First-principles data

ordered GaSe0.25S0.75, 2D sheet, +0.8% uniaxial strain in its plane, at right angles to a shortest lattice vector by r2SCAN (remark: doubtful) => ionization energy 6.3 eV
ordered Hg0.5Zn0.5Cl2, 2D sheet, +3% uniaxial strain in its plane, at right angles to a shortest lattice vector by HSE06@PBE => ionization energy 8.6 eV
CrGeTe3, 2D sheet, +2.4% biaxial strain in its plane by r2SCAN => ionization energy 5.4 eV
In2SbBr, 2D sheet by PBEsol => ionization energy 4.6 eV
BN, 2D sheet by HSE06@PBE => ionization energy 6.6 eV
WCrO6, 2D sheet, +2% biaxial strain in its plane by PBEsol (remark: doubtful) => ionization energy 9.0 eV
PbPS3, 2D sheet by PBE => ionization energy 6.1 eV
LaOBiS2, 2D sheet, +3% biaxial strain in its plane by PBE => ionization energy 5.5 eV
GeSb2SeTe3, 2D sheet, +1% uniaxial strain along a shortest lattice vector by PBEsol (remark: doubtful) => ionization energy 5.8 eV
CrCl3, 2D sheet, +3% biaxial strain in its plane by PBE => ionization energy 6.8 eV
NiCl2, 2D sheet, -1.2% biaxial strain in its plane by r2SCAN => ionization energy 7.2 eV
BiSbTe3, 2D sheet by HSE06@PBE (remark: doubtful) => ionization energy 5.3 eV
SnZnSSe, 2D sheet, +2% uniaxial strain in its plane, at right angles to a shortest lattice vector, other dimensions held by PW91 (remark: doubtful) => ionization energy 5.1 eV
ordered AlSe0.5S0.5, 2D sheet by r2SCAN => ionization energy 6.3 eV
ZrSn2S3Se3, 2D sheet, on the lattice of TiSn2S3Se3 by LDA (remark: doubtful) => ionization energy 6.3 eV
HfZrS4, sheet by PBE0@PBE => ionization energy 7.3 eV
ZrNBr, 2D sheet, +2% biaxial strain in its plane by RPBE => ionization energy 6.4 eV
GaS, 2D sheet, on the lattice of GaSe by PBEsol => ionization energy 6.0 eV
YNbN2Br2, 2D sheet by PBE (remark: doubtful) => ionization energy 6.8 eV
Bi5SbS9, 2D sheet by HSE03 => ionization energy 6.5 eV
Sc2Se2Te, 2D sheet by HSE06 => ionization energy 6.0 eV
In2GaSe3, 2D sheet, +0.5% uniaxial strain along a shortest lattice vector by PBEsol => ionization energy 5.8 eV
ordered Ge2PBr0.5Cl0.5, 2D sheet, +6% uniaxial strain in its plane, at right angles to a shortest lattice vector, other dimensions held by PBEsol (remark: doubtful) => ionization energy 5.4 eV
Ti2Sn2TeS3Se4, sheet, on the lattice of Hf2Sn2TeS3Se4 by PBEsol (remark: doubtful) => ionization energy 5.8 eV